Calculated properties

Calculations on the reaction Ti(Cp)* + H* → Ti* + CpH* on Al-terminated γ-TiAl(110) with optB88-vdW//rev-vdW-DF2 (remark: this method puts whole depositions too far uphill) yield a ΔE of reaction with adsorbates at infinite separation of 2.67 eV.